crystal & symmetry & method & result \\
\hline
ScV₂O₆ & Cm & r2SCAN+U & elastic shear modulus 33 GPa; elastic modulus 80 GPa \\
Y₂ScNi & Pnma & DFT-PBEsol & formation energy from the elements -0.23 eV atom⁻¹ \\
Ag₂GeTeO₆ & R3 & DFT-HSE06 & volume 13.0 Å^3/atom \\
Li₂BaSnTe₄ & I-42m & r2SCAN+rVV10 & formation energy from the elements -1.06 eV atom⁻¹ \\